{"compound": "Co4Ni", "space_group": "Immm", "method": "GAM", "net magnetization [μ_B/atom]": 1.54}
{"compound": "titanium(II) chloride (TiCl2)", "space_group": "R3m, #160", "system": "freestanding sheet, 2L", "method": "PET-MAD-S 1.6+D3(BJ) (machine-learned potential)", "energy of cleavage [J/m²]": 0.34}
{"compound": "MoAl4", "space_group": "Cm, #8", "system": "substitutional Fe on the Al site (Fe_Al) (site 2 of 7), on 1 of 24 sublattice sites", "method": "HSE06", "density of states N(E) averaged over approximately EF ± 0.4 eV [states/eV per atom]": 0.241, "spin polarization near EF [%]": 14.51, "total spin moment ms of the cell [Bohr magnetons]": 3.784, "highest spin moment of any atom [Bohr magnetons]": 3.439}
{"compound": "GdAl2Si2", "space_group": "P-3m1, #164", "system": "(11-20) facet, d_slab = 4.2 Å", "method": "r2SCAN", "remark": "doubtful: it includes the strain energy of another functional's geometry", "surface energy γ [J/m²]": 1.14}
{"compound": "Fe5Ni4", "space_group": "I4/mmm, #139", "system": "substitutional Mn on the Fe site (Mn_Fe) (next to 4 Fe and 8 Ni), on 1 of 15 sublattice sites", "method": "r2SCAN", "substitutional energy [eV]": 0.19}
{"compound": "MgAg2SiSe4", "space_group": "I-42m", "method": "PBEsol", "C13 [GPa]": 49.90, "C33 [GPa]": 70.26, "C44 [GPa]": 19.78, "Poisson's ratio (Hill)": 0.380}
{"compound": "Tc2P3", "space_group": "C2/m, #12", "system": "(100) facet, d_slab = 10.2 Å", "method": "HSE06", "calculated energy band gap [eV]": 0.00}
{"compound": "Ti4TaV3C4", "space_group": "R3m, #160", "system": "substitutional Zr on the Ti site (Zr_Ti) (site 2 of 2), on 1 of 8 sublattice sites", "method": "r2SCAN+SOC", "substitutional energy [eV]": 0.36}
{"compound": "MgLaRu", "space_group": "P31m", "system": "neutral H interstitial, 27-atom cell, from the pure elements", "method": "PET-OMAD-S (machine-learned potential)", "ΔEf [eV]": -0.66}
{"compound": "Be3ZnTe3S", "space_group": "R3m", "method": "optPBE-vdW", "elastic Debye temperature θD [K]": 326.5}
{"compound": "HfV3C4", "space_group": "R-3m", "method": "BLYP", "remark": "doubtful: it includes the strain energy of another functional's geometry", "E_form [eV per atom]": -0.61}
{"compound": "Zr3Ti5Si8", "space_group": "Pm, #6", "method": "PBEsol", "E_form [eV per atom]": -0.89}